Computed values

With r²SCAN, we obtain for Ca4RhCu [C2/c] an optical reflectivity R at 450 nm of 46 %, an optical reflectivity R at 550 nm of 57 %, an optical reflectivity R at 633 nm of 61 % and an optical reflectivity R at 650 nm of 62 %.